The Cl-H complex (off-center substitutional Cl at the Ru site, interstitial H) in Ru (ruthenium) in P6₃/mmc, No. 194 (supercell of 96 sites, d(Cl–H) = 2.37 Å, no host neighbors in common, CN(Cl–Ru) = 3, CN(H–Ru) = 5) was studied in RPBE on rescaled r2SCAN geometries (remark: not checked against measurements; may include binding to the vacancy beside Cl), where its binding energy (positive if they attract) equals 0.287 eV.